At the EAM (force field) level, Co2Cu4Al (C2/m, No. 12) (remark: doubtful: it relaxed to a cell whose proportions differ from the given one's by over 8%) shows a GH of 32.60 GPa, a VRH Young's modulus of 87.73 GPa, a polycrystalline Poisson's ratio ν (Hill average) of 0.345, a longitudinal sound velocity vl (polycrystalline) of 4.231 km s⁻¹, a polycrystalline transverse sound velocity of 2.056 km s⁻¹ and a Debye temperature (elastic) of 298.2 K.
At the PET-OMat-S (machine-learned potential) level, TiPt7 (I4/mmm, No. 139) shows a GH of 70.26 GPa, a VRH Young's modulus of 191.5 GPa, a stiffness matrix element C11 of 290.3 GPa, a stiffness matrix element C12 of 205.4 GPa, a stiffness matrix element C13 of 201.7 GPa and a stiffness matrix element C33 of 294.6 GPa.